{"formula": "Os7Hf4Sb6", "sg": "#229", "xc": "PBE", "net magnetization [Bohr magnetons per atom]": 0.00}
{"formula": "Sr2SiO4", "sg": "#139", "xc": "r²SCAN+rVV10", "net magnetization [Bohr magnetons per atom]": 0.00}